Calculated properties

formula; system; functional; remark; result
chlorinated α-Al2O3(0001), with 5.1 terminal Cl and 5.1 bridging OH per nm²; reaction O-H* + TiCl4 → O-TiCl3* + HCl (first ligand exchange), 1.37 nm² cell; transition-state theory on HSE06-D3(BJ)//r2SCAN+rVV10; r2SCAN+rVV10 missed its lab check on barriers; "log10 of the rate constant of crossing the barrier in s⁻¹ (from the adsorbed state, 300 °C) -2.5; log10 of the rate constant of crossing the barrier in s⁻¹ (from the adsorbed state, 400 °C) -0.1"
clean InN(0001) 2x2, In adatom model; "reaction GeH4(g) → GeH3* + H* (dissociative adsorption; GeH3 goes to the In rest atom and H to the In adatom) at an adatom and the nearest rest atom (bare In and bare In), in-plane supercell area 1.30 nm²"; transition-state theory on r2SCAN+rVV10; "this method missed its lab check on barriers; its electronic state is in doubt; the path was followed in a higher electronic state; the surface has already gained unpaired spins"; "log10 of the rate constant of crossing the barrier in s⁻¹ (from the adsorbed state, 400 °C) 7.8; log10 of the rate constant of crossing the barrier in s⁻¹ (from the adsorbed state, 550 °C) 8.5; log10 of the rate constant of crossing the barrier in s⁻¹ (from the adsorbed state, 700 °C) 9.0"